## CoRhNi2Cu2 in P3m1, 2 + 2 superlattice
LDA results
mean density of states in a window of roughly ±0.4 eV centred on E$_{F}$: 1.186 states/eV per atom
degree of spin polarisation around E$_{F}$: -39.54 %
maximum local spin moment: 1.582 μB

## MnCrN2F2 in Cmmm, 1 + 1 superlattice
MS2 results
mean density of states in a window of roughly ±0.4 eV centred on E$_{F}$: 0.176 states/eV per atom
degree of spin polarisation around E$_{F}$: 99.56 %
maximum local spin moment: 3.285 μB